r2SCAN+rVV10 predicts that Rb2SrInSb2 [Ibam, no. 72] has a partial DOS of Sr 4d states at E_F per eV and Sr atom of 0.18, a partial DOS of In 5s states at E_F per eV and In atom of 0.44, a partial DOS of In 5p states at E_F per eV and In atom of 0.068, a partial DOS of Sb 5s states at E_F per eV and Sb atom of 0.023 and a partial DOS of Sb 5p states at E_F per eV and Sb atom of 0.32.
r2SCAN meta-GGA predicts that Ca2MgNi3Ge4 [P-4m2, no. 115] has a partial DOS of Ca 3d states at E_F per eV and Ca atom of 0.32, a partial DOS of Ni 3d states at E_F per eV and Ni atom of 0.57, a partial DOS of Ge 4s states at E_F per eV and Ge atom of 0.036 and a partial DOS of Ge 4p states at E_F per eV and Ge atom of 0.46.
r2SCAN meta-GGA predicts that Re3N [P-6m2] has a partial DOS of Re 5d states at E_F per eV and Re atom of 0.51 and a partial DOS of N 2p states at E_F per eV and N atom of 0.093.
r2SCAN meta-GGA gives TiTa2Au [P4mm, no. 99] a partial DOS of Ti 3d states at E_F per eV and Ti atom of 1.08, a partial DOS of Ta 5d states at E_F per eV and Ta atom of 0.83 and a partial DOS of Au 5d states at E_F per eV and Au atom of 0.19.